Calculated properties

Calculations on rhombohedral Al2B3N5 (R3m, No. 160) with DFT (r2SCAN) (remark: doubtful) yield a lattice thermal conductivity along the c axis at 300 K of 41.99 W/(m K).